Crystal & Symmetry & System & Theory & Remark & Net spin on the atom (in its Voronoi cell) [electrons] \\
\hline
h-boron nitride & - & C-C pair (CN–CN), at the measured lattice, charge -1, spin 1/2, about C2v symmetry, nucleus: C with 3 B at 1.48 to 1.50 Å, part of the defect and with the most spin, mean of 2 alike & r2SCAN on HSE06 geometries & - & 0.334 \\
4H-carborundum & - & vanadium-on-Si substitution next to a P-on-C substitution, 4H polytype, charge +1, spin 1/2, on the quasi-cubic site of C and the quasi-cubic site of Si, about Cs symmetry, nucleus: Si with 4 C at 1.86 to 1.93 Å, 2.69 Å from the atom with the most spin, mean of 2 alike & PBEsol on HSE06 geometries & - & 0.018 \\
rutile TiO2 & P42/mnm & Pd on Ti's site, charge +2, spin 1, about Cs symmetry, nucleus: Ti with 6 O at 1.82 to 2.18 Å, 2.18 Å from the atom with the most spin, mean of 2 alike & DD-PBE0 on HSE06 geometries & a lower, rearranged state exists & -0.017 \\
baddeleyite-type hafnium dioxide & - & S-In pair (SO–InHf), charge 0, spin 1/2, on the O site with 3 Hf at a mean 2.08 Å, about C1 symmetry, nucleus: Hf with 6 O at 2.07 to 2.19 Å and 1 S at 2.46 Å, 2.46 Å from the atom with the most spin & PBEsol on HSE06 geometries & this charge is never the stable one & 0.003 \\
HfZrO4 & Pc & W on Hf's site next to interstitial O, polar orthorhombic phase, Hf and Zr in alternate (001) planes, charge +1, spin 1/2, about C1 symmetry, nucleus: Hf with 7 O at 2.02 to 2.25 Å, 3.14 Å from the atom with the most spin & DD-PBE0 on HSE06 geometries & this charge is never the stable one & -0.004 \\
germanium (Ge) & - & Si-S pair (SiGe–SGe), at the measured lattice, charge +1, spin 1/2, about Cs symmetry, nucleus: Ge with 4 Ge at 2.44 to 2.45 Å, 6.09 Å from the atom with the most spin & DD-PBE0 on HSE06 geometries & - & 0.024 \\
zinc-blende SiGe & - & F-B pair (F$_{i}$–B$_{Si}$), an ordered alloy, charge -1, spin 1/2, about C3v symmetry, nucleus: F with 1 B at 1.43 Å, part of the defect, 2.2 Å from the atom with the most spin & PBEsol on HSE06 geometries & this charge is never the stable one; probably depends on the cell's size & 0.025 \\
elemental silicon (Si) & - & Sn-Se pair (SnSi–SeSi), charge +1, spin 1/2, about C3v symmetry, nucleus: Si with 4 Si at 2.36 Å, 5.81 Å from the atom with the most spin, mean of 6 alike & PBEsol on HSE06 geometries & probably depends on the cell's size & 0.007 \\
wurtzite AlN & P63mc & W on Al's site, charge +1, spin 1, about C3v symmetry, nucleus: Al with 4 N at 1.89 to 1.91 Å, 3.26 Å from the atom with the most spin, mean of 3 alike & DD-PBE0 on HSE06 geometries & - & 0.012 \\
monoclinic ZrO2 & P21/c & Te on O's site, charge -1, spin 1/2, on the O site with 3 Zr at a mean 2.09 Å, about C1 symmetry, nucleus: Zr with 7 O at 2.04 to 2.30 Å, 3.07 Å from the atom with the most spin & r2SCAN on HSE06 geometries & - & 0.174 \\
α-Al2O3 & R-3c & Cl on O's site next to Ga on Al's site, charge +2, spin 1/2, about C1 symmetry, nucleus: Al with 6 O at 1.81 to 2.02 Å, 1.86 Å from the atom with the most spin & DD-PBE0 on HSE06 geometries & - & -0.011 \\
cubic yttrium(III) oxide & - & Ge-on-Y substitution (GeY), charge 0, spin 1/2, on the Y site with 6 O at a mean 2.28 Å, about C3 symmetry, nucleus: Y with 6 O at 2.27 to 2.32 Å, 5.45 Å from the atom with the most spin, mean of 3 alike & DFT-HSE06 & this charge is never the stable one & 0.000 \\